First-principles data

[AM05] Pb2SiGeO6 [Fm-3m, cubic]: bulk modulus K = 204 GPa
[WC] Ga3Y [R-3m, rhombohedral], (0001) slab, 9.2 Å thick layer: average DOS within approximately ±0.2 eV of the Fermi level = 0.694 states/eV per atom
[optB88-vdW] Sc3Ru2PdIn3 [P-62m], (10-10) surface, 6.6 Å film: workfunction = 3.9 eV
[DFT (PBEsol)] BiCuBaAs [P4/nmm, tetragonal], neutral Ba-site vacancy, 32-atom cell, chemical potentials of the pure elements: ΔEf = 3.8 eV
[DFT (LDA)] NiAs-type AlAs, Cr-for-Al substitution, 1 in every 18 substituted: average DOS within approximately ±0.4 eV of the Fermi level = 0.234 states/eV per atom, spin polarisation of the electronic states near the Fermi level = 10.95 %, net spin magnetic moment per cell = 2.752 μB, largest single-site spin moment (m_max) = 2.758 μB
[HSE12] SnPtS [Pca2_1, orthorhombic] (remark: doubtful): hole effective mass mh* harmonically averaged over directions = 0.474 m_0
[DFT (PBEsol)] Si4CSnGe2 [Cm, monoclinic]: density ρ = 4.175 g cm⁻³, average distance from each atom to its closest neighbor = 2.202 angstrom, unit-cell parameter a = 12.83 angstrom, unit-cell parameter b = 3.756 angstrom, c = 6.514 angstrom, conventional-cell β = 100.3 deg
[DFT (r2SCAN)] CdAlSbS [R3m], (11-20) surface, 8.5 Å film: valence band maximum below the vacuum level = 5.5 eV
[DFT (r2SCAN)] CaLaPdCu [Amm2], Ba substituting for La, 1 in 6: average DOS within approximately ±0.4 eV of the Fermi level = 0.632 states/eV per atom
[hybrid DFT (HSE06)] SrMg4Pd2 [P42/mnm], neutral Mg-on-Pd antisite, 28-atom cell, from the pure elements (remark: doubtful: it includes the strain energy of another functional's geometry): ΔEf = 2.2 eV
[DFT (PBEsol)] Ga2CuPtCa [P4/nmm, tetragonal], (100) slab, 6.4 Å thick layer: E_surf = 1.1 J m-2
[r2SCAN+D3(BJ)] Nb3TeI7 [P3m1], sheet, 2 layers: cleavage energy Ecl = 0.3 J m-2
[hybrid DFT (HSE06)] Co2WNbTi2 [I4/mmm, tetragonal] (remark: doubtful: it includes the strain energy of another functional's geometry): formation enthalpy = 0.0 eV per atom
[DFT (r2SCAN)] AlCo4Si3Ge4 [I-42m, tetragonal]: density ρ = 6.440 g cm⁻³, average distance from each atom to its closest neighbor = 2.341 angstrom, unit-cell parameter a = 5.459 angstrom, c = 11.03 angstrom, average distance d_avg from Si to the 4 nearest atoms = 2.328 angstrom, average distance d_avg from Al to the 4 nearest atoms = 2.409 angstrom
[AM05] GaCoLa3S7 [P6_3, hexagonal], neutral S-site vacancy (site 3 of 3), periodic cell with 24 atoms (remark: doubtful: the moment doesn't fit the electron count, so bands are partly filled on this k-mesh): net spin magnetic moment per cell = 5.819 μB, largest single-site spin moment (m_max) = 2.203 μB
[hybrid DFT (HSE06)] Nb2SrBa3O9 [P-3m1, trigonal], Sc-for-Nb substitution, 1 in every 4 substituted: unit-cell parameter a = 5.916 angstrom, c = 7.851 angstrom, relative change in volume per atom = 1.444 %